{"compound": "CsPbBr₂Cl", "space_group": "P4/mmm", "method": "PBE", "remark": "doubtful: the cell and its end members may not have kept one structure", "energy of mixing ΔE_mix (reference states: CsPbBr₃ and CsPbCl₃, both in space group Pm3̄m) [meV/atom]": 1.217}
{"compound": "CsPbBrCl2", "space_group": "P4/mmm", "method": "PBE", "remark": "doubtful: the cell and its end members may not have kept one structure", "energy of mixing ΔE_mix (reference states: CsPbBr₃ and CsPbCl₃, both in space group Pm3̄m) [meV/atom]": 1.728}